{"compound": "CdGeAsP", "space_group": "Cc, no. 9", "system": "n-type conduction", "method": "HSE06+SOC", "highest power factor over relaxation time (300 K) [×10¹⁰ W/(m K² s)]": 1.3, "highest power factor over relaxation time (600 K) [×10¹⁰ W/(m K² s)]": 10, "highest power factor over relaxation time (900 K) [×10¹⁰ W/(m K² s)]": 31}
{"compound": "CsMnBr3 (cesium manganese bromide)", "space_group": "P63/mmc, no. 194", "method": "HSE06", "electronic permittivity": 3.25, "refractive index": 1.80, "birefringence": 0.050, "reflectance below the gap": 0.082, "electronic polarisability [Å³ per formula unit]": 16.3}
{"compound": "PdLaSbO6", "space_group": "P-31c, no. 163", "system": "n-type conduction", "method": "r2SCAN+SOC", "Seebeck coefficient at 900 K (doping 1e+18 per cm³) [μV/K]": -806, "Seebeck coefficient at 900 K (doping 1e+19 per cm³) [μV/K]": -607, "Seebeck coefficient at 900 K (doping 1e+20 per cm³) [μV/K]": -409, "Seebeck coefficient at 900 K (doping 1e+21 per cm³) [μV/K]": -209}
{"compound": "defect chalcopyrite manganese thiogallate", "system": "at 600 kelvin", "method": "r2SCAN", "frequency below which heat is carried in 100 nm grains (50%) [cm-1]": 58, "frequency below which heat is carried in 100 nm grains (90%) [cm-1]": 96}
{"compound": "Zn(H2PO2)2 (zinc hypophosphite)", "space_group": "Pmma, no. 51", "system": "Zn 2p core electrons, reference: zinc, in space group 194", "method": "r2SCAN", "binding energy from the valence band top [eV]": 1019.67, "binding energy shift [eV]": -2.13, "initial state part of the shift [eV]": -4.94, "screening part of the shift [eV]": 2.80}
{"compound": "spinel zinc gallate", "space_group": "Fd-3m, no. 227", "system": "n-type conduction", "method": "HSE06+SOC", "Seebeck coefficient at 900 K (doping 1e+18 per cm³) [μV/K]": -472, "Seebeck coefficient at 900 K (doping 1e+19 per cm³) [μV/K]": -278, "Seebeck coefficient at 900 K (doping 1e+20 per cm³) [μV/K]": -110}
{"compound": "BiCoO(AsO4)", "space_group": "P-1", "system": "at 300 K", "method": "r2SCAN+U", "lattice thermal conductivity [W/(m K)]": 3.4, "isotopically pure lattice thermal conductivity [W/(m K)]": 3.4, "lattice thermal conductivity in 100 nm grains [W/(m K)]": 2.3, "lattice thermal diffusivity [mm²/s]": 1.4, "isochoric heat capacity [MJ/(m³ K)]": 2.38, "heat capacity weighted anharmonic linewidth percent of frequency": 2.7}
{"compound": "AlYSe3", "space_group": "Pm, no. 6", "method": "r2SCAN+rVV10", "rms displacement at 298 K (Y, a) [Å]": 0.143, "rms displacement at 298 K (Y, b) [Å]": 0.088, "rms displacement at 298 K (Y, c) [Å]": 0.102, "rms displacement at 298 K (Al, a) [Å]": 0.122, "rms displacement at 298 K (Al, b) [Å]": 0.102, "rms displacement at 298 K (Al, c) [Å]": 0.117}